DFT results

N12 run on BaPdNiZn [R3m] finished: average DOS within approximately ±0.4 eV of the Fermi level = 0.510 states/eV per atom
MGGAC run on LaPt2PdSi2 [C2/m], Al substituting for Pt, 1 in 8 finished: average DOS within approximately ±0.4 eV of the Fermi level = 0.448 states/eV per atom
HISS run on RuNiCu2Al4 [Amm2] finished: average DOS within approximately ±0.4 eV of the Fermi level = 0.208 states/eV per atom
GGA-PBEsol run on Co4Ga3Ge [P4/mmm], Ir substituting for Co (8-fold site), 1 in 16 finished: average DOS within approximately ±0.4 eV of the Fermi level = 0.562 states/eV per atom, total spin magnetic moment of the cell = 5.948 μ_B, largest atomic spin magnetic moment = 0.587 μ_B